With HSE06 hybrid DFT, we obtain for monoclinic Mo1 O4 Zn1(001) (P2/c, no. 13) (thickness t = 9.7 Å) a specific surface energy of 0.55 J m-2.

Calculations on orthorhombic Ru6 Ta1 Ti5(001) (Immm, no. 71) (thickness t = 6.5 Å) with PET-OMat-S (machine-learned potential) yield a specific surface energy of 2.45 J m-2.

Calculations on monoclinic C1 Mn2 Sc1 Si2 Y1(010) (Cm, no. 8) (thickness t = 9.2 Å) with r²SCAN+rVV10 yield a specific surface energy of 2.21 J m-2.

Calculations on tetragonal Ca1 Ge1 P1 Rh2(100) (I4mm, no. 107) (thickness t = 6.0 Å) with rVV10 (remark: doubtful: it includes the strain energy of another functional's geometry) yield a specific surface energy of 1.36 J m-2.

With DFT-LDA, we obtain for orthorhombic Ag1 Al1 S2(100) (Pna2<sub>1</sub>, no. 33) (thickness t = 13.2 Å) (remark: doubtful: it includes the strain energy of another functional's geometry) a specific surface energy of 0.59 J m-2.

Calculations on the (11-20) surface of KCrSeTe (R3m) (7.9 Å film) with r2SCAN meta-GGA yield a specific surface energy of 0.47 J m-2.

With optB88-vdW, we obtain for orthorhombic Cd1 Mg1 Te2(110) (Pmn2<sub>1</sub>, no. 31) (thickness t = 11.9 Å) a specific surface energy of 0.37 J m-2.

Calculations on tetragonal Cu8 In1(100) (I4/mmm, no. 139) (thickness t = 11.6 Å) with GGA-PBEsol yield a specific surface energy of 1.71 J m-2.

With PET-OMAD-S (machine-learned potential), we obtain for tetragonal Al1 Au2(001) (I4<sub>1</sub>/amd, no. 141) (thickness t = 11.4 Å) a specific surface energy of 0.71 J m-2.

With vdW-DF-cx, we obtain for delta-PtBi<sub>2</sub>(110) (thickness t = 8.6 Å) (remark: doubtful: it includes the strain energy of another functional's geometry) a specific surface energy of 0.98 J m-2.

With GGA-PBEsol, we obtain for monoclinic Ca2 O6 Os1 Sc1(010) (P2<sub>1</sub>/c, no. 14) (thickness t = 5.6 Å) (remark: not the ground state) a specific surface energy of 1.45 J m-2.

With HSE06 hybrid DFT, we obtain for the (100) surface of Ruddlesden-Popper Sr2TiO4 (I4/mmm) (7.7 Å film) a specific surface energy of 1.01 J m-2.